Calculated properties

crystal  space group  case  functional  IP [eV]
AuSbS2(010) slab  P-1  11.6 Å thick layer  HSE06  5.71
Cs2In2As2S  -  (110) thin film, ~12 Å thick, indexed on the ordered crystal's axes, outermost Cs replaced by Rb  PBEsol  3.58
KTaO3  R-3  (11-20) surface, 5.4 Å film  r2SCAN  6.24
LiVSi2O6 pyroxene(110) slab  -  12.5 Å thick layer  MVS  4.55
USb2O6  C2/m  ultrathin sheet, 2-layer slab  HSE06+D3(BJ)  6.51
Cs4HgP2(11-20) slab  R-3m  15.3 Å thick layer  r2SCAN  2.27
Ce2N2Se(11-20) slab  P-3m1  5.8 Å thick layer  HSE06  4.64
MgCdTe2(11-20) slab  R3m  9.2 Å thick layer  HSE12  6.22
Sr2NbN3(001) slab  C2/c  12.5 Å thick layer  r2SCAN  4.10
RbNa2Bi(110) slab  Fm-3m  16.9 Å thick layer  r2SCAN  2.74
anatase-type TaNO(100) slab  -  7.8 Å thick layer  HSEsol+SOC  7.17
scheelite-type lutetium vanadate(101) slab  -  13.5 Å thick layer  HSE06  7.08